Computed values

Within GGA-PBEsol, BaLi2S4Si [I-42m, tetragonal] is found to have a lowest optical-branch frequency at the BZ center (negative for an imaginary mode) of 92.55 1/cm, an ε_∞ (isotropic average) of 4.818, a long-wavelength index of refraction (isotropic average) of 2.195 and a double refraction (n_e − n_o) of 0.018.

SSe3Sn5Te [R3m, rhombohedral] (-1.5% axial strain in the [0001] direction) was studied in r²SCAN, where its lowest optical-branch frequency at the BZ center (negative for an imaginary mode) equals -61.95 1/cm.

yttrium orthoniobate (YNbO4) [P2/c, monoclinic] (+2.4% axial strain in the [100] direction) was studied in HISS, where its lowest optical-branch frequency at the BZ center (negative for an imaginary mode) equals 148.6 1/cm.

stannous telluride (SnTe) [Pnma, orthorhombic] was studied in rVV10, where its lowest optical-branch frequency at the BZ center (negative for an imaginary mode) equals 14.06 1/cm.

Mg2NiRh [P4/mmm, tetragonal] was studied in HSE06, where its lowest optical-branch frequency at the BZ center (negative for an imaginary mode) equals 110.3 1/cm.

Within PET-OMat-S (machine-learned potential), AlCu2Rh [P4mm, tetragonal] is found to have a lowest optical-branch frequency at the BZ center (negative for an imaginary mode) of 143.1 1/cm.

Within PET-MAD-S 1.6 (machine-learned potential), F6HfLiNa [P312, trigonal] is found to have a lowest optical-branch frequency at the BZ center (negative for an imaginary mode) of 109.7 1/cm.

Within GGA-PBEsol, AlGa3Ge4Pt4 [P-43m, cubic] (-1% axial strain in the [001] direction) is found to have a lowest optical-branch frequency at the BZ center (negative for an imaginary mode) of 81.11 1/cm.

Au3Hf2Mg [P4/mmm, tetragonal] was studied in SevenNet-l3i5 (machine-learned potential), where its lowest optical-branch frequency at the BZ center (negative for an imaginary mode) equals 43.88 1/cm.

Within MACE-MPA-0+D3(BJ) (machine-learned potential), BaGa4O9Sr2 [R32, rhombohedral] is found to have a lowest optical-branch frequency at the BZ center (negative for an imaginary mode) of -139.0 1/cm.

Within HSE06, Ni2Sb2Sr [P-3m1, trigonal] is found to have a lowest optical-branch frequency at the BZ center (negative for an imaginary mode) of 47.14 1/cm.

Within r²SCAN, AuCuNi2 [Cmmm, orthorhombic] is found to have a lowest optical-branch frequency at the BZ center (negative for an imaginary mode) of 78.80 1/cm.

inverse Heusler CoGaTi2 was studied in SevenNet-l3i5 (machine-learned potential), where its lowest optical-branch frequency at the BZ center (negative for an imaginary mode) equals 93.61 1/cm.

orthorhombic lanthanum gallium oxide ([001]–[010] shear strain: +3%) was studied in HSE06, where its lowest optical-branch frequency at the BZ center (negative for an imaginary mode) equals 75.51 1/cm.

Within SevenNet-0 (machine-learned potential), Al3Co4Mo [P4/mmm, tetragonal] is found to have a lowest optical-branch frequency at the BZ center (negative for an imaginary mode) of 64.35 1/cm.

CrLi2O2 [P-3m1, trigonal] was studied in r²SCAN (remark: not the ground state), where its lowest optical-branch frequency at the BZ center (negative for an imaginary mode) equals -130.8 1/cm.

Within rVV10, As2S3 [Pmn21] is found to have a lowest optical-branch frequency at the BZ center (negative for an imaginary mode) of 40.06 1/cm.

Within r²SCAN, Hg2MgPbTe4 [I-4, tetragonal] is found to have a lowest optical-branch frequency at the BZ center (negative for an imaginary mode) of 18.68 1/cm.

Within r²SCAN, Cd3HgTe6Zn2 [P3m1, trigonal] (under 0.5 GPa) is found to have a lowest optical-branch frequency at the BZ center (negative for an imaginary mode) of 16.65 1/cm.

Within rev-vdW-DF2, nickel monosilicide (NiSi) [Pmmn, orthorhombic] ([001]–[010] shear strain: +3.38%) is found to have a lowest optical-branch frequency at the BZ center (negative for an imaginary mode) of 178.4 1/cm.

Within GGA-PBEsol, CdMgSSe [R3m, rhombohedral] is found to have a lowest optical-branch frequency at the BZ center (negative for an imaginary mode) of 53.88 1/cm, a lattice thermal conductivity (κ_xx + κ_yy + κ_zz)/3 at 300 K of 8.439 W m-1 K-1, a phonon thermal conductivity perpendicular to the c-axis at 300 K of 9.360 W m-1 K-1, a κ_L along the c axis at 300 K of 6.598 W m-1 K-1 and a κ_l,avg (300 K, no isotope scattering) of 8.685 W m-1 K-1.

HfO6Si2 [Cm, monoclinic] was studied in MACE-MPA-0 (machine-learned potential), where its lowest optical-branch frequency at the BZ center (negative for an imaginary mode) equals 146.4 1/cm.

Within PET-MAD-S 1.6 (machine-learned potential), Al3NP2 [P-4m2, tetragonal] is found to have a lowest optical-branch frequency at the BZ center (negative for an imaginary mode) of 107.4 1/cm, a lattice thermal conductivity (κ_xx + κ_yy + κ_zz)/3 at 300 K of 40.64 W m-1 K-1, a phonon thermal conductivity perpendicular to the c-axis at 300 K of 44.95 W m-1 K-1, a κ_L along the c axis at 300 K of 32.03 W m-1 K-1 and a κ_l,avg (300 K, no isotope scattering) of 40.65 W m-1 K-1.

Be3Se4Zn [P-43m, cubic] (under 2.5 GPa) was studied in r²SCAN, where its lowest optical-branch frequency at the BZ center (negative for an imaginary mode) equals 106.1 1/cm.

Within PET-OMat-S (machine-learned potential), ε-Hf3N2 is found to have a lowest optical-branch frequency at the BZ center (negative for an imaginary mode) of 87.48 1/cm.

Within r²SCAN, ordered AlP0.75Sb0.25 [R3m, rhombohedral] is found to have a lowest optical-branch frequency at the BZ center (negative for an imaginary mode) of 59.34 1/cm, a lattice thermal conductivity (κ_xx + κ_yy + κ_zz)/3 at 300 K of 34.93 W m-1 K-1, a phonon thermal conductivity perpendicular to the c-axis at 300 K of 45.24 W m-1 K-1 and a κ_l,avg (300 K, no isotope scattering) of 35.32 W m-1 K-1.

C2HgN2S2 [C2/m, monoclinic] (under 1 GPa) was studied in rVV10, where its lowest optical-branch frequency at the BZ center (negative for an imaginary mode) equals 34.57 1/cm.

Within GGA-PBEsol, AgAuIn2Zr8 [C2/m, monoclinic] ((001) in-plane biaxial strain of +3%, no out-of-plane cell relaxation) is found to have a lowest optical-branch frequency at the BZ center (negative for an imaginary mode) of 56.80 1/cm.

Within MACE-MPA-0 (machine-learned potential), RhSn2 [I4/mcm] (+2% biaxial strain in the (110) plane) is found to have a lowest optical-branch frequency at the BZ center (negative for an imaginary mode) of 79.18 1/cm.

Within r²SCAN, P2ScTi [R-3m, rhombohedral] is found to have a lowest optical-branch frequency at the BZ center (negative for an imaginary mode) of 195.5 1/cm.

GaNi2Y2 [Immm, orthorhombic] was studied in HSE06, where its lowest optical-branch frequency at the BZ center (negative for an imaginary mode) equals 124.7 1/cm.

C2Ta2WZr [P3m1, trigonal] was studied in GGA-PBEsol, where its lowest optical-branch frequency at the BZ center (negative for an imaginary mode) equals 68.26 1/cm.